Relaxed structures from a DFT study of an O vacancy near the interface of SiO2 on Si(110)

They can include metastable forms and reference structures, such as a clean host or a free molecule. Learned potentials proposed many of the starting structures, and made any amorphous part.

A reaction's end (H7O72Si152, net moment 1 μB), relaxed in r2SCAN:
231
Lattice="10.8886 0 0 0 11.5491 0 -0.1241 0.8352 31.0585" pbc="T T T"
Si 1.503 4.076 0.531
Si 1.528 0.318 0.62
Si 7.935 2.152 0.629
Si 7.949 6.087 0.64
Si 1.431 7.894 0.632
Si 2.836 6.02 0.711
Si 2.73 9.86 0.695
Si 6.622 0.212 0.833
Si 2.918 2.205 0.776
Si 6.68 4.126 0.846
Si 6.67 8.036 0.838
Si 8.061 9.931 0.784
Si 9.502 2.185 2.437
Si 0.017 4.103 2.428
Si 9.518 6.037 2.441
Si 0.015 0.287 2.483
Si -0.002 7.952 2.526
Si 9.537 9.898 2.6
Si 4.06 6.04 2.714
Si 3.991 9.88 2.689
Si 5.345 0.247 2.764
Si 4.061 2.21 2.794
Si 5.403 4.123 2.779
Si 5.38 7.993 2.767
Si 8.183 2.186 4.449
Si 1.294 0.273 4.499
Si 1.286 4.12 4.466
Si 8.192 6.038 4.451
Si 1.297 7.959 4.516
Si 8.184 9.891 4.543
Si 6.818 0.261 4.573
Si 2.636 2.2 4.614
Si 6.84 4.117 4.593
Si 2.651 6.037 4.568
Si 6.829 7.964 4.59
Si 2.637 9.89 4.576
Si 10.859 0.267 6.449
Si 9.501 2.187 6.415
Si 10.851 4.117 6.419
Si 9.501 6.044 6.421
Si 5.427 0.267 6.476
Si 4.06 2.195 6.488
Si 5.436 4.115 6.485
Si 4.061 6.035 6.462
Si 5.428 7.962 6.485
Si 10.859 7.962 6.461
Si 4.058 9.889 6.466
Si 9.509 9.889 6.478
Si 1.342 4.114 8.348
Si 1.35 0.264 8.372
Si 6.778 0.265 8.4
Si 2.707 2.192 8.405
Si 8.141 2.189 8.351
Si 6.783 4.114 8.406
Si 2.71 6.036 8.386
Si 8.137 6.043 8.353
Si 1.352 7.961 8.379
Si 6.775 7.964 8.415
Si 2.712 9.888 8.402
Si 8.137 9.888 8.388
Si 4.063 2.189 10.328
Si 9.511 2.186 10.272
Si -0.021 4.117 10.273
Si 5.427 4.114 10.329
Si 4.068 6.039 10.312
Si 9.508 6.044 10.272
Si -0.009 7.963 10.308
Si 5.426 7.965 10.348
Si 4.064 9.887 10.339
Si 9.517 9.884 10.294
Si -0.014 11.81 10.298
Si 5.423 11.813 10.325
Si 2.69 2.188 12.237
Si 8.153 2.183 12.201
Si 1.339 4.12 12.202
Si 6.798 4.113 12.241
Si 2.708 6.041 12.226
Si 8.156 6.044 12.202
Si 1.347 7.966 12.249
Si 8.167 9.885 12.217
Si 1.339 11.806 12.237
Si 6.798 11.801 12.234
Si 6.794 7.974 12.275
Si 2.708 9.891 12.271
Si 4.077 2.167 14.136
Si 9.529 2.181 14.107
Si -0.015 4.111 14.126
Si 4.098 6.055 14.128
Si 9.515 6.052 14.118
Si 9.515 9.88 14.142
Si 5.422 4.098 14.157
Si -0.001 7.967 14.187
Si 5.427 7.984 14.215
Si 4.05 9.897 14.225
Si -0.01 11.806 14.171
Si 5.434 11.811 14.155
Si 8.215 2.192 16.04
Si 1.473 4.088 15.955
Si 2.733 6.047 16.021
Si 8.083 6.05 15.979
Si 8.097 9.894 16.014
Si 2.781 2.143 16.085
Si 6.794 4.091 16.066
Si 1.337 7.957 16.147
Si 1.32 11.829 16.131
Si 6.798 11.841 16.071
Si 6.717 7.984 16.2
Si 2.696 9.897 16.189
Si 0.174 4.175 17.845
Si 9.519 5.934 17.789
Si 9.632 2.316 17.946
Si 9.426 9.904 17.913
Si 4.143 2.174 18.028
Si 5.468 4.112 18.028
Si 4.035 5.982 17.965
Si 10.726 7.942 17.991
Si 5.503 11.801 18.042
Si -0.069 11.796 18.071
Si 5.29 7.934 18.175
Si 4.017 9.985 18.185
O 8.594 5.528 19.102
H 3.236 2.181 19.216
O 8.611 2.769 19.167
O 8.429 9.878 19.234
O 0.99 4.333 19.285
O 3.077 5.955 19.304
O 6.385 4.138 19.409
O 0.844 11.599 19.431
O 6.498 11.734 19.369
O 6.043 7.627 19.631
O 3.135 10.302 19.557
Si 7.974 4.16 19.717
Si 1.889 5.333 20.195
Si 7.497 10.775 20.231
Si 0.29 7.93 20.289
Si 1.776 10.666 20.378
O 1.021 6.559 20.789
O 1.076 9.265 20.779
H 9.844 7.964 20.913
Si 6.067 8.185 21.142
O 6.649 9.692 21.099
O 8.332 4.199 21.267
O 2.489 4.502 21.43
O 4.582 8.272 21.809
O 1.977 11.474 21.758
O 6.917 7.22 22.149
O 3.186 2.111 22.339
O 4.956 4.087 22.345
Si 3.374 3.712 22.493
Si 8.776 4.685 22.718
O 9.193 6.257 22.814
Si 2.155 1.015 22.937
O 6.593 2.119 22.897
O 10.04 3.835 23.237
O 9.147 1.37 23.332
Si 8.058 7.307 23.313
O 0.806 1.781 23.414
Si 6.083 3.568 23.395
Si 4.409 8.392 23.415
O 7.136 11.212 23.369
O 8.376 8.896 23.489
O 7.406 4.481 23.586
Si 7.594 1.159 23.734
O 3.146 9.298 23.82
Si 10.285 2.373 23.899
O 2.917 4.055 24.018
O 4.107 6.903 24.008
O 5.764 9.055 24.04
Si 7.197 9.813 24.155
O 2.763 11.834 24.257
H 0.418 9.347 24.644
O 5.355 3.459 24.847
O 0.835 10.192 24.821
Si 2.445 10.351 24.835
O 7.761 6.869 24.862
H 7.475 1.475 25.156
Si 3.857 3.84 25.328
O 10.109 2.562 25.514
Si 3.508 6.712 25.507
O 1.907 6.993 25.553
O 7.515 10.156 25.705
O 10.22 7.182 25.919
O 9.032 4.895 26.123
O 3.851 5.255 26.108
Si 8.752 6.488 26.087
O 3.29 2.667 26.263
O 3.038 10.156 26.343
O 4.257 7.811 26.393
H 6.067 12.161 26.442
Si 9.465 3.449 26.712
Si 0.753 7.071 26.684
Si 6.638 10.887 26.871
Si 4.046 9.197 27.175
O 5.462 9.906 27.311
O 8.152 2.788 27.408
O 8.08 7.059 27.436
O 1.404 1.323 27.553
O 0.986 8.364 27.613
Si 2.676 2.3 27.7
O 0.873 5.813 27.669
O 10.507 3.606 27.945
O 7.531 11.09 28.192
O 2.204 3.666 28.439
O 9.915 12.101 28.364
O 9.68 9.499 28.471
O 3.757 1.503 28.607
Si 0.815 4.488 28.572
O 7.412 4.944 28.712
O 3.696 8.754 28.7
Si 0.591 12.154 28.745
Si 7.475 3.345 28.774
Si 7.383 6.542 28.792
Si 0.353 9.217 28.817
O 5.947 2.846 28.862
O 5.854 7.08 28.878
O 1.136 10.635 28.908
Si 8.956 10.896 28.87
Si 4.811 2.069 29.693
Si 4.709 7.919 29.666
O 8.321 2.899 30.097
O 0.574 4.854 30.13
O 8.266 7 30.085
O 0.743 1.364 30.168
O 0.476 8.514 30.268
O 3.781 6.894 30.505
O 8.85 10.923 30.479
O 5.515 0.894 30.551
O 5.478 8.962 30.633
H 3.553 10.709 30.616
O 4.001 3.046 30.697
H 5.605 5.008 30.768

A reaction's end (H7O72Si152, net moment 1 μB), relaxed in HSE06:
231
Lattice="10.8886 0 0 0 11.5491 0 -0.1241 0.8352 31.0585" pbc="T T T"
Si 1.496 4.037 0.503
Si 1.515 0.277 0.631
Si 7.934 2.139 0.655
Si 2.852 5.991 0.675
Si 7.959 6.065 0.65
Si 1.444 7.86 0.67
Si 2.731 9.83 0.732
Si 2.906 2.168 0.783
Si 8.063 9.908 0.811
Si 6.627 0.194 0.851
Si 6.679 4.112 0.867
Si 6.679 8.013 0.862
Si 0.024 4.095 2.428
Si 0.011 0.275 2.501
Si 9.503 2.179 2.458
Si 9.518 6.022 2.459
Si -0.004 7.938 2.551
Si 9.539 9.887 2.627
Si 4.057 6.014 2.702
Si 3.995 9.864 2.717
Si 5.346 0.232 2.782
Si 4.057 2.192 2.801
Si 5.403 4.105 2.798
Si 5.375 7.969 2.781
Si 1.292 0.271 4.514
Si 8.182 2.185 4.468
Si 1.284 4.116 4.472
Si 8.189 6.032 4.467
Si 1.295 7.954 4.537
Si 6.818 0.259 4.593
Si 2.634 2.196 4.624
Si 6.836 4.112 4.613
Si 2.651 6.033 4.566
Si 6.824 7.956 4.604
Si 2.633 9.887 4.597
Si 8.179 9.886 4.566
Si 9.498 2.194 6.431
Si 10.849 4.124 6.427
Si 9.496 6.049 6.435
Si 5.423 0.275 6.494
Si 10.852 0.273 6.462
Si 4.055 2.201 6.5
Si 5.429 4.122 6.5
Si 4.055 6.042 6.469
Si 5.423 7.968 6.499
Si 10.854 7.967 6.48
Si 4.054 9.897 6.484
Si 9.503 9.895 6.503
Si 1.341 0.28 8.384
Si 6.772 0.282 8.419
Si 2.699 2.208 8.414
Si 8.133 2.207 8.363
Si 1.336 4.132 8.357
Si 6.774 4.133 8.419
Si 2.702 6.055 8.395
Si 8.13 6.06 8.364
Si 1.343 7.98 8.399
Si 6.768 7.981 8.429
Si 2.705 9.905 8.416
Si 8.131 9.905 8.419
Si -0.026 0.288 10.308
Si 5.416 0.29 10.345
Si 4.054 2.215 10.337
Si 9.501 2.214 10.282
Si -0.029 4.145 10.28
Si 5.414 4.143 10.338
Si 4.056 6.07 10.325
Si 9.502 6.072 10.28
Si -0.019 7.993 10.328
Si 9.504 9.913 10.335
Si 5.419 7.994 10.36
Si 4.056 9.914 10.351
Si 2.675 2.222 12.24
Si 8.138 2.221 12.206
Si 1.33 4.16 12.208
Si 6.786 4.156 12.245
Si 2.694 6.085 12.242
Si 8.147 6.084 12.206
Si 1.326 11.839 12.242
Si 1.33 8.008 12.273
Si 6.786 8.012 12.285
Si 2.698 9.927 12.28
Si 8.158 9.924 12.273
Si 6.786 11.837 12.259
Si 4.071 2.218 14.128
Si 9.523 2.225 14.1
Si -0.028 4.161 14.127
Si 9.504 6.101 14.12
Si 5.404 4.153 14.153
Si 4.076 6.113 14.15
Si -0.022 8.021 14.215
Si 5.42 8.034 14.219
Si 4.038 9.938 14.232
Si 9.488 9.93 14.227
Si -0.023 11.847 14.174
Si 5.419 11.857 14.18
Si 1.464 4.151 15.949
Si 8.211 2.24 16.027
Si 6.787 4.134 16.045
Si 2.702 6.121 16.047
Si 8.064 6.099 15.97
Si 2.775 2.208 16.065
Si 8.074 9.962 16.137
Si 1.341 11.888 16.1
Si 6.776 11.903 16.106
Si 1.28 8.028 16.196
Si 6.705 8.035 16.206
Si 2.686 9.942 16.193
Si 0.167 4.256 17.836
Si 9.489 5.996 17.785
Si 9.65 2.379 17.911
Si 4.113 2.23 18.013
Si 5.454 4.147 17.992
Si 4.031 6.023 17.975
Si 10.623 8.036 18.039
Si -0.012 11.884 18.037
Si 9.391 10.086 18.075
Si 5.477 11.867 18.081
Si 5.285 7.977 18.17
Si 4.018 10.025 18.182
O 8.602 2.777 19.127
O 8.572 5.538 19.081
H 3.2 2.269 19.192
O 0.983 4.395 19.273
O 3.107 5.953 19.329
O 6.373 4.145 19.367
O 0.898 11.673 19.396
O 6.417 11.836 19.442
O 8.621 10.405 19.517
O 6.098 7.714 19.597
O 3.136 10.312 19.555
Si 7.956 4.165 19.675
Si 1.896 5.359 20.204
Si 0.271 7.95 20.304
Si 1.77 10.693 20.35
Si 7.423 11.032 20.438
O 1.043 9.307 20.727
O 1.048 6.604 20.784
H 9.854 7.966 20.988
Si 6.12 8.228 21.124
O 6.691 9.737 21.104
O 8.306 4.165 21.221
O 2.46 4.509 21.44
O 1.946 11.456 21.749
O 4.638 8.27 21.788
O 6.972 7.236 22.1
O 4.924 3.959 22.286
O 3.069 2.095 22.351
Si 7.655 0.753 22.494
Si 3.333 3.682 22.486
O 6.582 1.972 22.578
Si 8.714 4.596 22.696
O 9.159 6.156 22.804
Si 2.073 0.974 22.948
O 9.082 1.261 23.074
O 9.961 3.724 23.205
Si 6.069 3.342 23.269
Si 8.085 7.269 23.293
O 0.701 1.677 23.43
Si 4.453 8.366 23.394
O 7.342 4.312 23.528
O 8.421 8.854 23.475
O 7.107 11.192 23.528
Si 10.139 2.236 23.82
O 3.201 9.288 23.769
O 2.931 4.049 24.019
O 4.128 6.885 23.984
O 5.82 8.976 24.034
Si 7.243 9.745 24.186
O 2.687 11.781 24.255
H 0.386 9.213 24.649
O 5.318 3.173 24.709
O 0.8 10.076 24.656
O 7.814 6.817 24.845
Si 2.399 10.271 24.772
H 7.392 1.908 25.164
Si 3.913 3.752 25.281
O 9.915 2.398 25.436
Si 3.624 6.654 25.509
O 2.015 6.872 25.641
O 7.594 9.972 25.744
O 10.292 7.072 25.905
O 4.069 5.186 26.026
O 9.035 4.814 26.085
Si 8.804 6.415 26.068
O 3.282 2.651 26.265
O 2.908 10.009 26.293
H 6.566 12.238 26.338
O 4.359 7.793 26.37
Si 9.428 3.354 26.662
Si 0.809 6.977 26.711
Si 6.758 10.867 26.815
O 5.344 10.17 27.049
Si 4.074 9.213 27.084
O 8.14 2.756 27.448
O 8.149 6.98 27.43
O 1.424 1.245 27.573
O 1.002 8.27 27.646
Si 2.686 2.242 27.696
O 0.87 5.734 27.71
O 10.539 3.502 27.839
O 7.52 10.873 28.236
O 9.912 11.991 28.371
O 2.197 3.59 28.452
O 9.704 9.398 28.521
O 3.79 1.473 28.596
Si 0.795 4.384 28.56
O 3.832 8.812 28.636
O 7.409 4.922 28.74
Si 7.479 3.329 28.81
Si 7.427 6.518 28.794
Si 0.38 9.136 28.843
Si 0.592 12.071 28.751
O 5.956 2.829 28.907
O 5.913 7.095 28.87
O 1.149 10.559 28.914
Si 8.962 10.785 28.901
Si 4.756 7.933 29.64
Si 4.813 2.038 29.708
O 8.332 2.896 30.13
O 0.539 4.735 30.123
O 8.291 6.966 30.102
O 0.731 1.279 30.177
O 0.511 8.462 30.302
O 3.772 6.934 30.45
O 8.851 10.861 30.505
O 5.517 0.873 30.575
O 5.505 8.944 30.649
O 3.986 3.001 30.706
H 3.555 10.676 30.655
H 5.592 4.994 30.799

A reaction's end (H7O72Si152, net moment 1 μB), relaxed in HSE06:
231
Lattice="10.8886 0 0 0 11.5491 0 -0.1241 0.8352 31.0585" pbc="T T T"
Si 1.51 4.076 0.545
Si 1.531 0.314 0.653
Si 7.936 2.159 0.655
Si 2.843 6.023 0.726
Si 7.948 6.088 0.657
Si 1.438 7.894 0.665
Si 2.734 9.858 0.734
Si 2.92 2.203 0.799
Si 8.053 9.932 0.805
Si 6.621 0.219 0.853
Si 6.68 4.13 0.872
Si 6.667 8.035 0.862
Si 0.018 4.106 2.439
Si 0.013 0.288 2.505
Si 9.503 2.189 2.458
Si 9.517 6.037 2.456
Si -0.006 7.953 2.546
Si 9.537 9.9 2.615
Si 4.064 6.039 2.729
Si 3.996 9.881 2.719
Si 5.346 0.248 2.784
Si 4.066 2.212 2.812
Si 5.406 4.125 2.803
Si 5.379 7.992 2.789
Si 1.295 0.275 4.514
Si 8.185 2.188 4.465
Si 1.286 4.121 4.475
Si 8.194 6.039 4.464
Si 1.297 7.96 4.53
Si 6.822 0.263 4.587
Si 2.635 2.202 4.625
Si 6.844 4.119 4.611
Si 2.65 6.038 4.578
Si 6.833 7.964 4.604
Si 2.635 9.892 4.596
Si 8.185 9.893 4.555
Si 9.504 2.189 6.425
Si 10.852 4.119 6.425
Si 9.503 6.045 6.429
Si 5.426 0.269 6.483
Si 10.858 0.269 6.459
Si 4.061 2.197 6.494
Si 5.435 4.117 6.494
Si 4.062 6.036 6.468
Si 5.428 7.963 6.494
Si 10.859 7.963 6.47
Si 4.06 9.89 6.477
Si 9.511 9.891 6.485
Si 1.344 4.116 8.349
Si 1.352 0.266 8.376
Si 6.779 0.267 8.402
Si 2.707 2.194 8.406
Si 8.14 2.191 8.354
Si 6.783 4.116 8.41
Si 2.711 6.038 8.388
Si 8.137 6.044 8.355
Si 1.354 7.963 8.382
Si 6.776 7.966 8.419
Si 2.713 9.889 8.407
Si 8.136 9.89 8.39
Si 4.064 2.191 10.325
Si 9.513 2.187 10.27
Si -0.022 4.119 10.27
Si 5.426 4.115 10.327
Si 4.069 6.04 10.31
Si 9.51 6.046 10.268
Si -0.009 7.964 10.305
Si 5.426 7.966 10.348
Si 4.066 9.889 10.339
Si 9.518 9.886 10.291
Si -0.015 11.812 10.296
Si 5.423 11.814 10.323
Si 2.688 2.189 12.227
Si 8.153 2.184 12.193
Si 1.339 4.122 12.194
Si 6.8 4.115 12.233
Si 2.707 6.043 12.22
Si 8.155 6.046 12.193
Si 1.348 7.968 12.241
Si 8.167 9.886 12.21
Si 1.34 11.806 12.229
Si 6.8 11.802 12.227
Si 6.796 7.974 12.271
Si 2.708 9.892 12.265
Si 4.078 2.168 14.118
Si 9.532 2.182 14.093
Si -0.016 4.113 14.114
Si 5.42 4.099 14.14
Si 4.099 6.057 14.117
Si 9.516 6.054 14.104
Si 9.516 9.879 14.131
Si 5.433 11.811 14.141
Si -0.001 7.968 14.174
Si 5.427 7.986 14.206
Si 4.05 9.897 14.214
Si -0.011 11.806 14.157
Si 1.479 4.088 15.935
Si 8.216 2.191 16.021
Si 6.8 4.09 16.038
Si 2.735 6.048 16.008
Si 8.08 6.052 15.957
Si 8.093 9.893 15.997
Si 2.784 2.142 16.062
Si 1.335 7.955 16.131
Si 1.325 11.83 16.108
Si 6.799 11.841 16.051
Si 6.714 7.984 16.191
Si 2.692 9.896 16.171
Si 0.178 4.176 17.821
Si 9.518 5.929 17.762
Si 9.638 2.317 17.92
Si 4.043 5.971 17.948
Si 9.426 9.909 17.891
Si 4.151 2.173 17.997
Si 5.48 4.105 17.995
Si 10.717 7.941 17.967
Si -0.065 11.798 18.042
Si 5.499 11.795 18.017
Si 5.281 7.933 18.167
Si 4.008 9.986 18.166
O 8.628 2.764 19.148
O 8.599 5.515 19.072
H 3.249 2.186 19.186
O 8.442 9.897 19.218
O 0.988 4.337 19.261
O 3.099 5.914 19.29
O 6.488 11.72 19.342
O 6.398 4.122 19.372
O 0.84 11.605 19.404
O 3.128 10.317 19.534
O 6.028 7.636 19.624
Si 7.982 4.151 19.69
Si 1.893 5.324 20.174
Si 7.495 10.779 20.209
Si 0.295 7.928 20.26
Si 1.767 10.673 20.352
O 1.074 9.269 20.738
O 1.043 6.567 20.75
H 9.859 7.951 20.901
Si 6.071 8.189 21.135
O 6.661 9.69 21.078
O 8.332 4.197 21.239
O 2.464 4.495 21.423
O 1.945 11.472 21.739
O 4.593 8.278 21.811
O 6.921 7.229 22.143
O 3.142 2.103 22.323
O 4.925 4.061 22.328
Si 3.344 3.698 22.482
Si 8.751 4.678 22.697
O 9.178 6.245 22.8
Si 2.117 1.006 22.924
O 6.581 2.111 22.885
O 9.999 3.82 23.235
Si 8.058 7.303 23.311
O 9.123 1.356 23.353
O 0.772 1.772 23.41
Si 6.058 3.557 23.374
Si 4.417 8.395 23.414
O 7.12 11.201 23.356
O 7.37 4.487 23.546
O 8.379 8.889 23.486
Si 7.567 1.147 23.731
O 3.163 9.31 23.812
Si 10.257 2.366 23.905
O 2.9 4.04 24.01
O 4.093 6.913 24.008
O 5.776 9.038 24.043
Si 7.202 9.808 24.147
O 2.73 11.829 24.241
H 0.436 9.31 24.634
O 5.336 3.448 24.827
O 0.839 10.158 24.815
Si 2.443 10.344 24.827
O 7.78 6.865 24.861
H 7.425 1.462 25.151
Si 3.844 3.832 25.316
O 10.092 2.567 25.519
Si 3.501 6.712 25.506
O 1.901 6.99 25.567
O 7.53 10.165 25.689
O 10.222 7.173 25.951
O 9.021 4.894 26.135
O 3.846 5.249 26.086
Si 8.752 6.486 26.1
O 3.278 2.669 26.264
O 3.043 10.149 26.33
O 4.248 7.801 26.401
H 6.113 12.175 26.473
Si 9.466 3.455 26.724
Si 0.759 7.07 26.707
Si 6.663 10.882 26.867
Si 4.057 9.199 27.165
O 5.471 9.91 27.268
O 8.164 2.797 27.442
O 8.07 7.052 27.445
O 1.416 1.318 27.59
O 0.996 8.359 27.637
Si 2.683 2.303 27.709
O 0.89 5.818 27.693
O 10.521 3.618 27.941
O 7.554 11.044 28.192
O 2.211 3.668 28.443
O 9.928 12.081 28.399
O 9.701 9.484 28.509
O 3.78 1.523 28.607
Si 0.826 4.489 28.583
O 7.41 4.95 28.737
O 3.727 8.778 28.698
Si 7.485 3.356 28.805
Si 7.382 6.546 28.809
Si 0.373 9.21 28.845
Si 0.604 12.142 28.777
O 5.961 2.854 28.898
O 5.857 7.086 28.897
O 1.152 10.627 28.933
Si 8.967 10.875 28.893
Si 4.816 2.078 29.712
Si 4.714 7.931 29.676
O 8.328 2.92 30.129
O 0.591 4.844 30.143
O 8.26 7.001 30.104
O 0.752 1.344 30.201
O 0.5 8.514 30.295
O 3.771 6.918 30.51
O 8.829 10.91 30.495
O 5.513 0.906 30.574
O 3.993 3.042 30.713
O 5.482 8.959 30.655
H 3.557 10.708 30.656
H 5.599 5.009 30.799
